DFT results

two-atom system of uncharged Al and Sr in free space, lowest electronic state found / scalar-relativistic r2SCAN / energy separation of the two lowest-lying electronic configurations found at an internuclear distance of 0.2 Å: 0.67 eV / energy separation of the two lowest-lying electronic configurations found at an internuclear distance of 0.25 Å: 0.11 eV / energy separation of the two lowest-lying electronic configurations found at an internuclear distance of 0.3 Å: 0.77 eV / energy separation of the two lowest-lying electronic configurations found at an internuclear distance of 0.35 Å: 0.15 eV / energy separation of the two lowest-lying electronic configurations found at an internuclear distance of 0.4 Å: 0.66 eV / energy separation of the two lowest-lying electronic configurations found at an internuclear distance of 0.5 Å: 0.81 eV
two-atom system of uncharged Mg and Re in free space, lowest electronic state found / scalar-relativistic r2SCAN / energy separation of the two lowest-lying electronic configurations found at an internuclear distance of 1.5 Å: 0.78 eV / energy separation of the two lowest-lying electronic configurations found at an internuclear distance of 1.8 Å: 0.67 eV / energy separation of the two lowest-lying electronic configurations found at an internuclear distance of 2 Å: 0.07 eV / energy separation of the two lowest-lying electronic configurations found at an internuclear distance of 2.2 Å: 0.44 eV / energy separation of the two lowest-lying electronic configurations found at an internuclear distance of 2.4 Å: 0.29 eV / energy separation of the two lowest-lying electronic configurations found at an internuclear distance of 2.6 Å: 0.13 eV
two-atom system of uncharged B and Mg in free space, lowest electronic state found / scalar-relativistic r2SCAN / energy separation of the two lowest-lying electronic configurations found at an internuclear distance of 0.25 Å: 0.19 eV / energy separation of the two lowest-lying electronic configurations found at an internuclear distance of 0.7 Å: 0.90 eV / energy separation of the two lowest-lying electronic configurations found at an internuclear distance of 0.8 Å: 0.54 eV / energy separation of the two lowest-lying electronic configurations found at an internuclear distance of 0.9 Å: 0.40 eV / energy separation of the two lowest-lying electronic configurations found at an internuclear distance of 1 Å: 0.44 eV / energy separation of the two lowest-lying electronic configurations found at an internuclear distance of 1.1 Å: 0.61 eV
two-atom system of uncharged Al and K in free space, lowest electronic state found / scalar-relativistic r2SCAN / energy separation of the two lowest-lying electronic configurations found at an internuclear distance of 0.8 Å: 0.65 eV / energy separation of the two lowest-lying electronic configurations found at an internuclear distance of 0.9 Å: 0.08 eV / energy separation of the two lowest-lying electronic configurations found at an internuclear distance of 1 Å: 0.23 eV / energy separation of the two lowest-lying electronic configurations found at an internuclear distance of 2.2 Å: 0.79 eV / energy separation of the two lowest-lying electronic configurations found at an internuclear distance of 2.4 Å: 0.43 eV / energy separation of the two lowest-lying electronic configurations found at an internuclear distance of 2.6 Å: 0.13 eV
two-atom system of uncharged Ru and I in free space, lowest electronic state found / scalar-relativistic r2SCAN / energy separation of the two lowest-lying electronic configurations found at an internuclear distance of 0.35 Å: 0.53 eV / energy separation of the two lowest-lying electronic configurations found at an internuclear distance of 0.45 Å: 0.09 eV / energy separation of the two lowest-lying electronic configurations found at an internuclear distance of 0.5 Å: 0.25 eV / energy separation of the two lowest-lying electronic configurations found at an internuclear distance of 0.6 Å: 0.27 eV / energy separation of the two lowest-lying electronic configurations found at an internuclear distance of 0.7 Å: 0.28 eV / energy separation of the two lowest-lying electronic configurations found at an internuclear distance of 0.8 Å: 0.65 eV
an isolated pair of neutral Se and Sr atoms, lowest electronic state found / scalar-relativistic r2SCAN / energy separation of the two lowest-lying electronic configurations found at an internuclear distance of 1.1 Å: 0.37 eV / energy separation of the two lowest-lying electronic configurations found at an internuclear distance of 1.2 Å: 0.82 eV / energy separation of the two lowest-lying electronic configurations found at an internuclear distance of 1.3 Å: 0.22 eV / energy separation of the two lowest-lying electronic configurations found at an internuclear distance of 1.4 Å: 0.11 eV / energy separation of the two lowest-lying electronic configurations found at an internuclear distance of 1.8 Å: 0.75 eV
two-atom system of uncharged Os and Pt in free space, lowest electronic state found / scalar-relativistic r2SCAN / energy separation of the two lowest-lying electronic configurations found at an internuclear distance of 2 Å: 0.57 eV / energy separation of the two lowest-lying electronic configurations found at an internuclear distance of 2.2 Å: 0.20 eV
two-atom system of uncharged Mo and Tc in free space, lowest electronic state found / scalar-relativistic r2SCAN / energy separation of the two lowest-lying electronic configurations found at an internuclear distance of 0.3 Å: 0.19 eV / energy separation of the two lowest-lying electronic configurations found at an internuclear distance of 0.4 Å: 0.17 eV / energy separation of the two lowest-lying electronic configurations found at an internuclear distance of 0.45 Å: 0.08 eV / energy separation of the two lowest-lying electronic configurations found at an internuclear distance of 0.5 Å: 0.35 eV / energy separation of the two lowest-lying electronic configurations found at an internuclear distance of 0.6 Å: 0.66 eV / energy separation of the two lowest-lying electronic configurations found at an internuclear distance of 0.7 Å: 0.36 eV